DFT results

B2 MnNi (Pm-3m), dilute Cu impurity by r2SCAN (remark: it replaces Ni) => enthalpy of solution at saturation 0.14 eV, ΔV 0.8 Å³ per solute atom
Ni3Sn4 (C2/m), dilute Cu solute by r2SCAN (remark: it replaces Ni) => enthalpy of solution at saturation 0.14 eV, ΔV 3.2 Å³ per solute atom
MoGe2 (Pnma), dilute As solute by r2SCAN (remark: it replaces Ge) => enthalpy of solution at saturation 0.14 eV, ΔV 0.4 Å³ per solute atom
LaRh3Si2 (Imma), dilute boron substitutional on silicon by r2SCAN => enthalpy of solution at saturation 0.58 eV, ΔV -7.5 Å³ per solute atom
W2C (Pbcn), dilute Ru solute by r2SCAN (remark: it replaces W) => enthalpy of solution at saturation 0.75 eV, ΔV -1.1 Å³ per solute atom
rock-salt TaC, dilute Sn impurity by r2SCAN (remark: it replaces Ta) => enthalpy of solution at saturation 3.99 eV, ΔV 4.0 Å³ per solute atom
SrPdBi (Pnma), dilute Ba impurity by r2SCAN+rVV10 (remark: it replaces Sr) => enthalpy of solution at saturation 0.18 eV, ΔV 7.0 Å³ per solute atom
rock-salt YAs, dilute Sn impurity by r2SCAN (remark: it replaces As) => enthalpy of solution at saturation 0.98 eV, ΔV 9.5 Å³ per solute atom, vacancy–solute binding energy at the most strongly binding neighbor site 0.12 eV